Computed values

Task: estimate the ωB97M-V/SMD//B3LYP-D4 result for the aqueous cleavage of the Si-O bond of Si(OH)3-OAl(OH)3⁻ (a cluster model of a silicate of Al) by acid hydrolysis with H3O⁺ (3 additional explicit water molecules, 1 M etchant, associative mechanism) (remark: this method missed its lab check; the metal has fewer neighbors than in many solids, so may react far more easily than its film; the metal may hold too few waters; forms with a further bridge, which can be much lower, were left out).
Answer: zero-point component ΔE_ZPE of the Gibbs activation energy at 25 °C -6.7 kJ mol⁻¹